Simulation summary

## tetragonal Ag₂MgSiSe₄ (I-4)
r2SCAN+rVV10 results
lowest Γ-point optical vibrational wavenumber: 15 1/cm
maximum phonon frequency ω_max at Γ (with NAC): 424 1/cm

## orthorhombic Mg₃V₂O₈ (Cmce)
r2SCAN+rVV10 results
lowest Γ-point optical vibrational wavenumber: 144 1/cm
maximum phonon frequency ω_max at Γ (with NAC): 962 1/cm